When Bi$_2$O$_2$Se (space group I4/mmm) is calculated with PBEsol, the compression modulus is 87 GPa.